Computed values

1. dissociation of adsorbed CHN(CH)CH2CH2N into adsorbed CHN(CH)CH2CHN and H on the Co/Si-terminated CoSi2(110) surface: r2SCAN+rVV10//rev-vdW-DF2 (remark: the same calculation in rev-vdW-DF2 missed its lab check) transition-state energy relative to the adsorbed reactant 1.42 eV
2. amorphous mixed oxide of indium, gallium and zinc in the atomic proportions 1:2:1, O atom (bonded to 1 In, 1 Ga and 1 Zn; 3.31 Å from the defect) at interstitial H (charge -1; as a hydroxyl; nearest metals Ga at 2.3 Å, Ga at 2.4 Å, In at 2.5 Å, Ga at 2.6 Å and In at 2.9 Å): LAK on r2SCAN geometries (remark: such values missed their lab check; a learned potential made the glass; metals trap two of the electrons, and in HSE06 such forms are almost never as stable as charge +1; includes a lasting rearrangement of the glass) ¹⁷O C_Q 4.57 MHz
3. monoclinic HfO2, Nb_Hf–In_Hf center, most stable configuration of each charge state: HSEsol (remark: the supercell may bias an open shell's anisotropy; not checked against measurements) algebraically smallest eigenvalue of Pij, the elastic dipole tensor, in the -1 charge state with EF at the valence-band edge (positive if the crystal expands) -0.2 eV, second-largest principal value of the elastic dipole tensor Pij at q = -1 with the Fermi level at the valence band edge (positive sign for expansion) 3.3 eV, P1 in the -1 charge state for EF = Ev (elastic dipole principal values ordered P1 ≥ P2 ≥ P3, positive for dilatation of the crystal) 5.9 eV
4. HfS2 (P-3m1) with 4.17% of the Hf sites occupied by Nb (6.2×10²⁰ cm⁻³), bulk layered crystal, periodic array of neutral dopants, at the undoped r2SCAN+rVV10 lattice, site symmetry 2/m, no spin-orbit coupling: LAK on r2SCAN+rVV10 geometries (remark: not checked against measurements; another form is close in energy, and other methods may prefer it; other states lie between the host-like edges) calculated change in Eg with doping (host-like valence edge to host-like conduction edge) -0.114 eV
5. bare GaAs(110) slab, etch step CH3Cl(g) → CH3 (on 1 As) + Cl (on 1 Ga) (CH3Cl breaking its C-Cl bond), simulation cell of 1.35 nm²: r2SCAN+rVV10 (remark: its k-points omit Γ, so the gap may be too wide) highest occupied level of the slab relative to the vacuum level before reaction -5.54 eV, LUMO level of the slab before the etch step (E_vac = 0) -3.86 eV
6. InGaAs2, recoiling In atom, CuAu-ordered zinc blende structure, bonded to 4 As, 144-atom cell at 0 K, kicked along [1 0.68 -0.52], 62° from pointing at a bonded neighbour, on a line that passes 1.3 Å from the As atom 4.7 Å ahead, one trajectory after a recoil of 10.9 eV: HSE06 on r2SCAN geometries (remark: not checked against measurements) trajectory maximum of E_pot − E_pot(perfect crystal) 8.74 eV
7. AlN:Be,Hf (25 and 25 cat%, respectively), layered hexagonal structure with the layers fixed flat, fully relaxed, single Al24Be12Hf12N48 SQS: r2SCAN+rVV10 average QTAIM atomic charge of Al 2.51 e, average QTAIM atomic charge of Be 1.74 e, average QTAIM atomic charge of Hf 2.34 e, average QTAIM atomic charge of N -2.28 e
8. Si interstitial in a-Ru50Zr50, atom relaxed after insertion at the largest voids, unweighted mean over sites: DFT-r2SCAN (remark: not checked against measurements; a learned potential made the glass; some hops don't start from their lowest state) solution energy at the saddle point of the lowest-barrier hop, relative to bulk Si -0.08 eV
9. clean iridium (111) surface, ordered monolayer of the carboxylic acid C11H5F17O2 (R-COOH → RCOO* + ½ H2, R = 1H,1H,2H,2H-perfluorodecyl), coverage 3.14 molecules nm⁻², 2 per surface cell: rev-vdW-DF2 (remark: this kind of calculation missed its lab check) z_max(molecules) − z_max(uncoated surface), excluding H atoms 14.0 Å
10. TaCl5 at the mono-Cl-terminated Si(111) surface, one Cl per topmost Si, intact molecule, surface coverage 0.87 nm^-2: r2SCAN+rVV10 minimum nonbonded Ta(ads)···Cl(surf) distance 4.25 Å, largest change in d(Ta–Cl) from the free to the adsorbed molecule -0.004 Å
11. P at the coincidence boundary between Ir (111) and hexagonal wurtzite AlN (000-1) terminated by N, one solute per 0.77 nm² of interface, lattice-matched at 4:3 surface cells with a 30° twist, mismatch strain of 1% and 1% taken up by AlN: DFT-r2SCAN (remark: not checked against measurements; an idealized interface, with no sites tried inside the AlN) segregation energy at the most stable site, relative to a substitutional site in bulk Ir (negative = favorable segregation) -2.49 eV
12. Hf at the coincidence interface of Mo(110) with Ru(0001), one solute atom per 1.05 nm², matched at 15:16 surface cells, rotated by 24.7°, Ru strained by 3% and 0.9%: DFT-r2SCAN (remark: not checked against measurements; an idealized interface, with no sites tried inside the Ru) surface segregation energy of the solute at the Ru fracture surface relative to a substitutional site in bulk Mo (negative = favorable) -0.26 eV